- InAs (F-43m) with Ca on 3.12% of the In sites (5.6×10²⁰ cm⁻³), periodic array of neutral dopants, at the undoped r2SCAN+rVV10 lattice, site symmetry -43m: r2SCAN meta-GGA (remark: not checked against measurements) mean nearest-neighbor distance of Ca 2.784 Å, displacement of Ca from the lattice site 0.00 Å, mean nearest-neighbor distance of the replaced atom in the undoped host 2.634 Å